First-principles data

bare CoSi2(111), ending in a Si-Co-Si trilayer, ordered monolayer of the amine C4H11N (R-NH2 → RNH2*, R = butyl), 3.28 × 10¹⁴ molecules/cm², 2 per cell by optB88-vdW on rev-vdW-DF2 geometries (remark: not checked against measurements; noisy by about 0.05 eV) → bare-substrate work function 5.31 eV